First-principles data

Crystal	Symmetry	Method	Result
orthorhombic selenium(VI) oxide (SeO3)	Ama2	HSE06+BSE	lowest direct exciton binding energy 1.935 eV; lowest bright exciton energy 2.733 eV
PbSn4MgSe6	P2/m	r2SCAN meta-GGA	mean Mg-site bond distance (CN = 6) 2.844 Å